Na2Rb2Te4Th [C2/m, no. 12]
functional: r²SCAN+rVV10
atomic volume: 37 Å³/atom

RbAgSe [P63/mmc]
functional: r²SCAN+rVV10
basal-plane hole effective mass: 0.29 m₀
hole effective mass along the c axis: 5.8 m₀

Cu3MnZn4 [Pmma, no. 51]
functional: r²SCAN
electronic DOS at the Fermi energy: 0.29 per eV per atom

Ta2Mn21C6 [Fmm2]
functional: r²SCAN
average Bader volume per Ta atom: 14.8 Å3
average Bader volume per Mn atom: 10.7 Å3
average Bader volume per C atom: 9.6 Å3

Ag3Au3Mg2 [Immm, no. 71]
functional: r²SCAN
remark: elastically unstable
elastic modulus c11: 163 GPa
elastic modulus c12: 37.3 GPa
elastic modulus c13: 95.4 GPa
elastic modulus c22: 163 GPa
elastic modulus c23: 96.3 GPa
elastic modulus c33: 125 GPa

Ag6Au5 [C2/m, no. 12]
functional: r²SCAN
reflectance at 450 nm: 49 %
reflectance at 550 nm: 75 %
reflectance at 633 nm: 84 %
reflectance at 650 nm: 85 %

RbSrCoH6 [F-43m]
functional: r²SCAN
Rb 4p orbital occupancy per atom: 6.0
occupied Rb 4p band center relative to the valence band maximum: -9.81 eV
Co 3d orbital occupancy per atom: 7.9
occupied Co 3d band center relative to the valence band maximum: -0.60 eV
H 1s orbital occupancy per atom: 1.4
occupied H 1s band center relative to the valence band maximum: -2.41 eV

AcAg4Cd2 [I4/mmm, no. 139]
functional: r²SCAN
Ac 6d orbital occupancy per atom: 2.8
Ac 6d-band center vs. E_F (occupied states): -2.46 eV
Ac 5f orbital occupancy per atom: 0.5
Ac 5f-band center vs. E_F (occupied states): -2.81 eV
Ag 4d orbital occupancy per atom: 9.8
Ag 4d-band center vs. E_F (occupied states): -5.07 eV

Ag6Sr2Zn3 [R-3c, no. 167]
functional: r²SCAN
real part ε_1 of the complex permittivity for 633 nm light: -14
imaginary part of the dielectric function at 633 nm: 13

Br6Cs2MgMn [R-3m, no. 166]
functional: r²SCAN+U+rVV10
CBM effective mass: 0.53 m₀

AlPd4Y5 [P4/mmm, no. 123]
functional: r²SCAN
elastic modulus c11: 135 GPa
elastic modulus c12: 64.7 GPa
elastic modulus c13: 66.2 GPa
elastic modulus c33: 132 GPa
elastic modulus c44: 34.0 GPa
elastic modulus c66: 37.5 GPa

AsF6Rb2Tl [R3, no. 146]
functional: r²SCAN
E above hull: 59 meV per atom
cohesive energy of the solid: 3.64 eV per atom
density: 4.73 g/cc
ΔH_f (incl. SOC): -2.450 eV per atom

BrCl4FePb [P-1, no. 2]
functional: r²SCAN+U+rVV10 shifted to the HSE06 gap
refractive index in the long-wavelength limit: 1.99
optical dielectric constant: 3.98
refractive index at 589 nm: 2.12
double refraction at long wavelengths: 0.126
refractive-index anisotropy at 589 nm: 0.164
E_onset (direct absorption, α = 1/μm): 2.78 eV

Fe2InTi3 [P4/mmm, no. 123]
functional: r²SCAN
plasma frequency: 3.85 eV
r.m.s. Fermi speed: 4.06 ×10⁵ m/s
ρ_0 × λ: 15.3 ×10⁻¹⁶ Ω m²
lowest Drude plasma frequency: 3.16 eV
largest principal value of ω_p: 4.15 eV
ρ_0λ along the best axis: 13.3 ×10⁻¹⁶ Ω m²

C3Cr4Si3Y2 [C2/c, no. 15]
functional: r²SCAN
average partial charge on yttrium by Bader partitioning: 1.67 e
average partial charge on chromium by Bader partitioning: 1.01 e
average partial charge on silicon by Bader partitioning: -0.82 e
average partial charge on carbon by Bader partitioning: -1.63 e

Au6Ba2Sn3 [P-62m, no. 189]
functional: r²SCAN
plasma frequency: 3.61 eV
r.m.s. Fermi speed: 5.59 ×10⁵ m/s
ρ_0 × λ: 23.7 ×10⁻¹⁶ Ω m²
lowest Drude plasma frequency: 3.41 eV
largest principal value of ω_p: 3.97 eV
ρ_0λ along the best axis: 19.8 ×10⁻¹⁶ Ω m²

NbO6TaV [P-31c, no. 163]
functional: r²SCAN+U
average spin moment m_s per V site including the moments it induces: 3 Bohr magnetons

ordered Na0.25Li0.75VO3 [C2, no. 5]
functional: r²SCAN
E above hull: 9 meV per atom
cohesive energy of the solid: 5.45 eV per atom
density: 2.95 g/cc

Cu2Pd2Ta [C2/m, no. 12]
functional: r²SCAN
mean imaginary dielectric constant ε₂ due to interband transitions at wavelengths of 800 to 2500 nm: 26

Te3V2 [C2/m, no. 12]
functional: r²SCAN+rVV10
bulk modulus: 55 GPa

HfZr2 [Pnma, no. 62]
functional: r²SCAN
principal EFG component V_zz at the Hf site: 10.6 ×10²¹ V/m²
Hf-site field-gradient asymmetry parameter: 0.20
Hf quadrupolar coupling constant C_Q (absolute value): 865 MHz
highest ν_NQR(Hf): 185 MHz

CrNbS4 [P2/m, no. 10]
functional: r²SCAN+rVV10
first-neighbor distance r(Cr–S): 2.40 Å
first-neighbor distance r(Nb–S): 2.43 Å

Ga2Sr5Zn [I4/mcm, no. 140]
functional: r²SCAN
elastic modulus c11: 32.7 GPa
elastic modulus c12: 22.7 GPa
elastic modulus c13: 15.9 GPa
elastic modulus c33: 38.6 GPa
elastic modulus c44: 14.8 GPa
elastic modulus c66: 20.6 GPa

Au4InMg5 [P4/mmm, no. 123]
functional: r²SCAN
plasma frequency: 7.87 eV
r.m.s. Fermi speed: 12.7 ×10⁵ m/s
ρ_0 × λ: 10.5 ×10⁻¹⁶ Ω m²
lowest Drude plasma frequency: 6.91 eV
largest principal value of ω_p: 8.31 eV
ρ_0λ along the best axis: 9.43 ×10⁻¹⁶ Ω m²